First-principles data

gas-phase reaction Hf(N(CH3)2)3Cp + C6H5OH → Hf(OC6H5)(N(CH3)2)3 + CpH, second reactant: a molecular model of a phenolic hydroxyl; surface modeled: an oxidised carbon mask, or a resist | transition-state theory with Eckart tunneling on PW6B95-D3(BJ)//ωB97X-D3(BJ) (remark: not checked against measurements) | log10 of the rate constant in cm³ molecule⁻¹ s⁻¹ (100 °C, high-pressure limit) -23.7 | log10 of the rate constant in cm³ molecule⁻¹ s⁻¹ (200 °C, high-pressure limit) -22.3 | log10 of the rate constant in cm³ molecule⁻¹ s⁻¹ (300 °C, high-pressure limit) -21.3 | log10 of the rate constant in cm³ molecule⁻¹ s⁻¹ (400 °C, high-pressure limit) -20.5
amorphous oxide with a metal composition of In:Ga:Zn = 2:2:1, O atom (bonded to 3 Zn at 1.85 to 1.93 Å), pristine structure from quench run 3 | r2SCAN with semicore states (remark: such values missed their lab check; a learned potential made the glass) | quadrupole coupling C_Q of ¹⁷O -4.68 MHz
amorphous oxide with a metal composition of In:Ga:Zn = 4:1:1, O atom (neighbours Zn at 1.96 Å (which has 4 O), In at 2.02 Å (5 O), In at 2.12 Å (6 O)), pristine structure from quench run 2, 1 eV line broadening, absolute energy scale set by the measured peak of ZnO | r2SCAN with a full core hole (remark: not checked against measurements; a learned potential made the glass) | peak cross-section of the O K-edge absorption (1st of 3 peaks) 1.06 Mb | peak cross-section of the O K-edge absorption (2nd of 3 peaks) 0.53 Mb | peak cross-section of the O K-edge absorption (3rd of 3 peaks) 0.65 Mb
a free-standing (101) film of 3 cation layers cut from tetragonal (P42/nmc) ZrO2, indexed on a 3.6 × 3.6 × 5.2 Å cell, in-plane lattice relaxed, with areas as cut, bare | LDA on r2SCAN+rVV10 geometries (remark: not checked against measurements) | energy of the crystal that it was cut from relative to the bulk monoclinic (P21/c) phase 54.7 meV per cation
single missing O atom in a stack of amorphous HfO2 between two TaN(001) electrodes with 4.8 further O atoms per nm², site in the amorphous HfO2 film with 3 Hf bonds, 4.1 Å from the electrode's outermost plane at interface 1, 8.0×10¹³ cm⁻² | LAK (remark: one site in one model; includes a wider rearrangement of the stack; not checked against measurements) | formation energy at the electrode's Fermi level (against O2 molecules) 5.92 eV | scavenging energy to move this site's O into the electrode (negative if favourable) (in a vacancy of N that the electrode already has) 4.28 eV | energy to move this site's O to the nearer interface (negative if favourable) 2.53 eV
polar orthorhombic (Pca2_1) ZrO2, Al on 6.25% of cation sites, compensating O vacancies on 1.56% of O sites, uncompensated O vacancies on 3.12% of O sites, fully relaxed (zero stress), one Zr30Al2O61 SQS realization, single ferroelectric domain, Voigt axes 1 ∥ long lattice vector and 3 ∥ P counted from fluorite | hybrid DFT (HSE06) (remark: not checked against measurements) | piezoelectric constant e33 -0.95 C/m² | piezoelectric constant e31 -0.90 C/m² | piezoelectric constant e32 -1.11 C/m² | piezoelectric constant e15 -0.12 C/m² | piezoelectric constant e24 0.98 C/m²
thermal ALD of Ir on Ir(111) using sequential pulses of Ir(Me-amd)(CO)2, O2 and CH3OH, doses: 10 Pa for 2 s then 100 Pa for 10 s then 100 Pa for 10 s, with 5 s purges, Me-amd: N,N'-dimethylacetamidinate | a mean-field microkinetic model on optB88-vdW//rev-vdW-DF2 (worse than guessing on published processes) (remark: this model missed its lab check; the model has no sink for the precursor's carbon, so any that stays limits growth; self-limited growth, with solid C favoured; growth that counts as self-limited may still rise with the dose) | net Ir growth per cycle (200 °C) 3.6 atoms/nm²
cubic C in Fd-3m, substitutional Y (Y(C)), charge 0, 1 unpaired e⁻, defect conc. 1E20/cm³ | r2SCAN + T-matrix and Boltzmann transport (remark: this method missed its lab check; leaves out scattering by the defect's spin or reorientation; rough, as a distortion around the defect is nearly unstable) | lattice thermal conductivity at 200 K 326 W/(m K) | lattice thermal conductivity at 400 K 341 W/(m K) | lattice thermal conductivity at 600 K 330 W/(m K)